DFT (PBEsol) run on tetragonal PtRu₃Y₂Si₄ (space group P-4m2), neutral Si vacancy (next to 2 Pt, 2 Ru and 1 Si), 30-atom simulation cell finished: electronic density of states near the Fermi level (within about 0.4 eV) = 0.523 states/eV per atom
DFT-LDA run on tetragonal Zn₄CaSi₃ (space group P4/mmm) finished: electronic density of states near the Fermi level (within about 0.4 eV) = 0.209 states/eV per atom, VRH shear modulus G = 28.89 GPa, modulus of elasticity (Hill average) = 78.00 GPa, second-order elastic constant C11 = 112.2 GPa, second-order elastic constant C12 = 67.54 GPa, second-order elastic constant C13 = 74.44 GPa
GFN1-xTB (tight binding) run on Si2CGe (space group Pmm2), Sn substituting for Si (site 6 of 6), 1 in 24 finished: electronic density of states near the Fermi level (within about 0.4 eV) = 0.076 states/eV per atom
LAK run on WMoCuAl5 (space group P4/mmm), Hf substituting for W, 1 in 4 finished: electronic density of states near the Fermi level (within about 0.4 eV) = 0.241 states/eV per atom